Calculated properties

compound, symmetry, case, method, remark, result
RhNiAgCl6, No. 162, -, DFT-HSE06, -, magnetic moment 0.2 μB/atom
InCuSb, No. 107, fixed AgInSb cell, DFT-r2SCAN, doubtful, mean Fermi velocity 8.733 10⁵ m/s
IrFe4Ti, No. 216, [001] axis strained uniaxially by +1.2%, PBEsol+DMFT, -, calculated band gap 0.0 eV
NiTaB, No. 63, -, BEEF-vdW, -, volume 11 Å³/atom
Co2PtGeSi2, P4/mmm, on the lattice of Co2NiGeSi2, MS0, -, density of states within about 0.2 eV of the Fermi level 0.690 states/eV per atom
ScSbLa2O6, R3, -, MACE-MPA-0 (machine-learned potential), -, volume 15 Å³/atom
WS2, No. 187, at p = 1.5 GPa, DFT (LDA), -, electron effective mass 0.57 m_e
AgMg2F5, No. 63, -, DFT-PBEsol, -, bulk modulus 73 GPa